Computed values

According to rev-vdW-DF2, N (space group P-1) (+0.75% uniaxial strain along [010]) has a m_e* of 1.35 m₀.
At the optB88-vdW level, CdZn3Se2Te2 (space group Pmm2) shows a m_e* of 0.06 m₀.
At the DFT (r2SCAN) level, LiBiO2 (space group P6_3/mmc) shows a m_e* of 0.42 m₀.
According to WC, KTlO (space group C2/m) (-3.6% uniaxial strain along [010], other dimensions held) has a m_e* of 0.37 m₀.